Computed values

At the PBEsol level, a neutral vacant Ge site (Vac_{Ge}) in orthorhombic ordered Ge0.25Si0.75 [Pmn21] (under +1.5% of biaxial strain in the (001) plane, 32-atom cell, Si-rich) shows a formation energy of 3.81 eV.

At the PW91 level, a neutral vacant Se site (Vac_{Se}) (site 4 of 4) in trigonal MoSSe [P3m1] (36-atom cell, from the pure elements) (remark: doubtful: it includes the strain energy of another functional's geometry) shows a formation energy of 2.22 eV.

According to PBE+D4, neutral Te on the Se site (Te_{Se}) (next to 4 Cd) in monoclinic Cd3Hg2Se2Te3 [Cm] (30-atom cell, from the pure elements) has a formation energy of 0.14 eV.

At the LDA level, a neutral vacant P site (Vac_{P}) in tetragonal ZrCuSiP [P4/nmm] (32-atom cell, from the pure elements) (remark: doubtful: it includes the strain energy of another functional's geometry) shows a formation energy of 2.71 eV.

At the vdW-DF2 level, a neutral Li interstitial defect (Li_{i}) in monoclinic In6Ga2PAs7 [Pm] (32-atom cell, from the pure elements) (remark: doubtful: it includes the strain energy of another functional's geometry) shows a formation energy of 0.24 eV.

At the PBE level, a neutral vacant Ge site (Vac_{Ge}) in tetragonal La4InSnGe4 [P4/m] (30-atom cell, from the pure elements) shows a formation energy of 1.40 eV.

According to PW91, a neutral vacant W site (Vac_{W}) in tungstenite (tungsten disulfide) [P63/mmc] (24-atom cell, S-rich) (remark: doubtful: it includes the strain energy of another functional's geometry) has a formation energy of 3.60 eV.

At the r2SCAN+D3(BJ) level, neutral Sb on the In site (Sb_{In}) (site 3 of 3) in orthorhombic In3Al3AsSb5 [Pmm2] (24-atom cell, from the pure elements) (remark: doubtful: it includes the strain energy of another functional's geometry) shows a formation energy of 1.88 eV.

According to rev-vdW-DF2, a neutral vacant Sn site (Vac_{Sn}) (site 2 of 4) in trigonal Sn4Ge7Si [P3m1] (36-atom cell, from the pure elements) (remark: doubtful: it includes the strain energy of another functional's geometry) has a formation energy of 1.05 eV.

According to PBE, a neutral vacant O site (Vac_{O}) (site 1 of 3) in orthorhombic ordered Sn0.75Ge0.25O2 [Immm] (24-atom cell, from the pure elements) has a formation energy of 3.73 eV.

According to PBE, a neutral vacant Ge site (Vac_{Ge}) (site 1 of 2) in trigonal Si3Ge2Sn [P3m1] (24-atom cell, from the pure elements) (remark: doubtful: it includes the strain energy of another functional's geometry) has a formation energy of 1.92 eV.

According to rev-vdW-DF2, a neutral S vacancy in NbMoSSe3 [P3m1] (24-atom cell, from the pure elements) has a formation energy of 3.01 eV.

At the vdW-DF level, a neutral Li interstitial defect (Li_{i}) in anti-K2NiF4-type Ca4Sb2O (35-atom cell, from the pure elements) shows a formation energy of 0.85 eV.

According to LAK, neutral Al on the Ga site (Al_{Ga}) (site 3 of 3) in monoclinic ordered Ga0.6Al0.4Sb [Cm] (30-atom cell, from the pure elements) (remark: doubtful: it includes the strain energy of another functional's geometry) has a formation energy of 0.10 eV.

At the PBE level, a neutral vacant Zn site (Vac_{Zn}) in orthorhombic ordered Mg0.75Zn0.25O [Cmmm] (32-atom cell, from the pure elements) (remark: doubtful: it includes the strain energy of another functional's geometry) shows a formation energy of 5.38 eV.

According to RPBE, a neutral vacant Ti site (Vac_{Ti}) (site 2 of 2) in hexagonal Ti4InC2Sb [P-6m2] (32-atom cell, from the pure elements) (remark: doubtful: it includes the strain energy of another functional's geometry) has a formation energy of 4.34 eV.

At the PBE level, neutral Y on the Co site (Y_{Co}) in tetragonal YScCo4B4 [P4/mmm] (40-atom cell, from the pure elements) shows a formation energy of 5.25 eV.

According to PBE, a neutral vacant Te site (Vac_{Te}) (site 6 of 6) in trigonal MgCd3Zn2Te6 [P3m1] (36-atom cell, from the pure elements) (remark: doubtful: it includes the strain energy of another functional's geometry) has a formation energy of 2.49 eV.

According to PBE, a neutral vacant Sn site (Vac_{Sn}) in trigonal SnGe5 [P3m1] (24-atom cell, Ge-rich) has a formation energy of 2.23 eV.

According to PBEsol, a neutral vacant Pt site (Vac_{Pt}) in monoclinic PtSn4 [C2/c] (30-atom cell, Sn-rich) has a formation energy of 0.55 eV.

According to PET-OMAD-S (machine-learned potential), a neutral Se-on-As antisite in LiAsSe2 [C2/m] (32-atom cell, from the pure elements) has a formation energy of 0.56 eV.

At the PBEsol level, a neutral C vacancy (site 3 of 6) in HfSiC2 [P3m1] (36-atom cell, from the pure elements) shows a formation energy of 1.59 eV.

At the PBEsol level, neutral As on the Ni site (As_{Ni}) (next to 3 As and 3 Se) in rhombohedral Ni4As3Se5 [R3] (24-atom cell, from the pure elements) shows a formation energy of 1.71 eV.

At the PBEsol level, a neutral vacant Ca site (Vac_{Ca}) in hexagonal Na4CaCS [P-6m2] (28-atom cell, from the pure elements) shows a formation energy of 0.75 eV.

According to PBE, a neutral Pb vacancy (next to 5 S and 1 Se) in Pb2Sn2S3Se [P1] (32-atom cell, from the pure elements) (remark: doubtful: it includes the strain energy of another functional's geometry) has a formation energy of 1.03 eV.

At the r2SCAN level, a neutral vacant Si site (Vac_{Si}) (site 3 of 4) in monoclinic HfTiIr2Si4 [Pm] (32-atom cell, from the pure elements) shows a formation energy of -0.77 eV.

According to PBE+D3, a neutral Mg-on-Zn antisite (site 3 of 3) in Mg2Zn3S5 [Cm] (30-atom cell, from the pure elements) (remark: doubtful: it includes the strain energy of another functional's geometry) has a formation energy of -1.28 eV.

At the LDA level, a neutral H interstitial defect (H_{i}) in rhombohedral nickel monoaluminide [R-3m] (under +1.6% of biaxial strain in the (0001) plane ({111} on the underlying cubic axes), 32-atom cell, Al-rich) (remark: doubtful: it includes the strain energy of another functional's geometry) shows a formation energy of -0.23 eV.

According to PBEsol, a neutral In interstitial in Cd2In3GaO8 [R-3m] (28-atom cell, from the pure elements) has a formation energy of 2.93 eV.

According to PBEsol, a neutral vacant Mn site (Vac_{Mn}) in cubic MnZn [Pm-3m] (32-atom cell, Mn-rich) has a formation energy of 0.50 eV.

At the r2SCAN level, a neutral B vacancy (next to 2 B, 3 Co, 2 Fe and 2 Ni) in FeCo2NiB4 [Amm2] (24-atom cell, from the pure elements) (remark: doubtful) shows a formation energy of 1.16 eV.

According to SevenNet-l3i5 (machine-learned potential), a neutral vacant S site (Vac_{S}) (site 1 of 4) in triclinic ordered InSe0.5S0.5 [P1] (32-atom cell, from the pure elements) (remark: doubtful: it includes the strain energy of another functional's geometry) has a formation energy of 1.77 eV.